Simulation summary

Crystal	Symmetry	Method	Result
niobium nickel sulfide (NbNiS2)	P21/c	r²SCAN+rVV10	closest Ni–S contact distance 2.26 angstrom; closest Nb–S contact distance 2.42 angstrom
barium neodymium molybdenum oxide (Ba2NdMoO6)	P-1	r²SCAN+U	density of states effective mass for electrons 1.8 m0; conduction-band effective DOS at 300 K 6.2e+19 cm^-3; gap to the next-higher conduction band in the same spin channel 0.18 eV; m_h* 4.4 m0; m*_DOS,h 6.0 m0; effective valence band density of states (300 K) 3.7e+20 cm^-3
radium yttrium tungsten oxide (Ra2YWO6)	R-3m	r²SCAN+U	formation energy per atom -3.09 eV per atom
strontium gold fluoride (SrAu2F8)	I422	r2SCAN meta-GGA	K/G 2.50; longitudinal sound velocity 2.92 km s⁻¹; v_t 1.49 km s⁻¹; v_m 1.67 km s⁻¹; characteristic Debye temperature Θ 195 K; κ_min 0.51 W/mK
intermetallic MnRhAu2	P4/mmm	r2SCAN meta-GGA	wavelength of the reflectance dip 410 nm; reflectance at the dip minimum 56 %
C7H8O2	P21/c	r²SCAN+rVV10 shifted to the HSE06 gap	refractive index (589 nm, nearly ⊥ ab plane) 1.58; n(589 nm) at 4° from the a axis 1.67; n (E ∥ b, λ = 589 nm) 1.72
IrBrCl6	C2/c	r²SCAN+rVV10	hull distance 26 meV atom⁻¹; cohesive energy 2.56 eV per atom; crystal density 3.95 g/cm³; E_form (SOC) -0.461 eV per atom
calcium platinum phosphide (CaPtP)	P213	r2SCAN meta-GGA	density of states at the Fermi level 0.18 per eV per atom